{"compound": "SrGeSe2", "space_group": "Pmc21", "method": "r2SCAN+rVV10", "ΔHf [eV per atom]": -1.29}
{"compound": "monoclinic calcium carbide-III(111) surface", "method": "r2SCAN+rVV10", "ionisation energy [eV]": 5.40}
{"compound": "GaZnMn", "space_group": "P6_3/mmc, no. 194", "method": "DFT (r2SCAN)", "G [GPa]": 43, "modulus of elasticity in tension [GPa]": 110}
{"compound": "Zn2TeSe", "space_group": "R3m", "method": "r2SCAN+rVV10", "G [GPa]": 27, "modulus of elasticity in tension [GPa]": 70}
{"compound": "ScNi2Si3", "space_group": "I4/mmm", "method": "DFT (PBEsol)", "magnetic moment [μ_B/atom]": 0.00}
{"compound": "Sc4Cr2O9", "space_group": "P-3c1", "method": "r2SCAN+U", "crystallographic density Dx [g/cc]": 4.29}
{"compound": "AgSrTeF", "space_group": "P4/nmm, no. 129", "method": "r2SCAN+rVV10", "compression modulus [GPa]": 55}
{"compound": "LiCuIn2Se4", "space_group": "I-4", "method": "DFT (r2SCAN)", "mean atomic volume [Å³ per atom]": 25.3}